Simulation summary

substitutional N at the O site in amorphous InGaZnO4 quenched at 270 K/ps, charge -1, as a nitride ion, with N bonded to Ga at 1.87 Å, Zn at 1.91 Å, Zn at 1.95 Å, In at 2.14 Å by DFT-r2SCAN (remark: a learned potential made the glass) -> highest local vibrational mode frequency of the defect (harmonic, frozen host) 679 cm^-1, Bader charge on that N atom -1.52 e